r²SCAN+rVV10 gives SnSc2HgS6(211) (I4_1/amd, tetragonal) (remark: perhaps lowered by a distortion) a surface energy γ of 0.6 J/m².

DFT-r2SCAN predicts that the (331) surface of Bi2Pt2O7 (Fd-3m) (remark: may be polar) has a surface energy γ of 1.1 J/m².

DFT-r2SCAN predicts that Cr4UC4 (I4/m, tetragonal) has a bulk modulus K of 188 GPa.

DFT-r2SCAN predicts that Pd3AsP3Se2 (Pbcn, orthorhombic) has a bulk modulus K of 89 GPa.

DFT-r2SCAN predicts that Nb4Ga19ZnPO40 (P1, triclinic) has a formation enthalpy of -2.2 eV atom⁻¹.

DFT-r2SCAN predicts that BiAsO3(010) (Pna2_1, orthorhombic) has an E_vac − E_VBM of 6.2 eV.

r²SCAN+rVV10 predicts that ZnBe3Se4 (Cm) has a bulk modulus K of 77 GPa.

DFT-r2SCAN gives Mo3Nb2O14(010) (Pmn2_1, orthorhombic) a surface energy γ of 0.5 J/m².

r²SCAN+rVV10 gives PbSr3Se4 (Pm-3m, cubic) a ρ_calc of 5.43 g/cc, an energy relative to competing phases of -1 meV per atom and a cohesive energy Ec of 4.43 eV atom⁻¹.

RPBE gives InAu3AgPd5(001) (C2/m, monoclinic) an adsorption energy of intact O2 (RPBE) of -0.18 eV.

DFT-r2SCAN predicts that FeMnNbTi (F-43m, cubic) has a ρ_calc of 7.75 g/cc, a cohesive energy Ec of 4.83 eV atom⁻¹ and a D(EF) of 0.258 per eV per atom.

DFT-r2SCAN gives Hg3AuPd4(112) (P4/mmm, tetragonal) (slab: large) a r²SCAN ΔE_ads(H) of -0.35 eV, a r²SCAN ΔE_ads(S) of -0.68 eV and a r²SCAN adsorption energy difference ΔE_H* − ΔE_S* of 0.32 eV.

r²SCAN+rVV10 predicts that YBi22MoAs8Se24 (P1) has a formation enthalpy of -0.3 eV atom⁻¹.

DFT-HSE06 predicts that Cu2SiSe3 (Imm2) has a theoretical lowest direct bandgap of 0.57 eV and a bandgap calculated with spin–orbit coupling (SOC) of 0.50 eV.

r²SCAN+U predicts that kutnahorite (CaMnC2O6) has a net magnetization of 0.0 μB/atom.

DFT-r2SCAN gives MgCu4Sn-type Ni4MgY a formation enthalpy of -0.3 eV atom⁻¹.